Calculations on beta-Y2Si2O7 in C2/m (strained +2.25% in shear between [010] and [100]) with DFT-PBEsol yield an electron effective mass m* of 0.50 m₀. Calculations on ScInN2 in C2/m with DFT-PBE yield an electron effective mass m* of 0.24 m₀. With DFT-PBEsol, we obtain for TiSi4C5 in R3m an electron effective mass m* of 0.97 m₀. With DFT-PBEsol, we obtain for Zn4Se3Te in P3m1 an electron effective mass m* of 0.09 m₀. With DFT (LDA), we obtain for GeO2 in Cc ((001) in-plane biaxial strain of -0.75%) an electron effective mass m* of 0.51 m₀. With DFT-PBE, we obtain for CuMnO2 in P-1 (+3% uniaxial strain along [001], other dimensions held) (remark: doubtful) an electron effective mass m* of 1.00 m₀. Calculations on InAlCdO4 in R3m with DFT-PBE yield an electron effective mass m* of 0.21 m₀. With DFT-PBE, we obtain for 15R-ZnS (strained +2.25% in shear between [11-20] and [1-100]) an electron effective mass m* of 0.17 m₀. Experimentally, unstrained ZnS (phase not stated) has an electron mass of 0.28 m_e (300 K).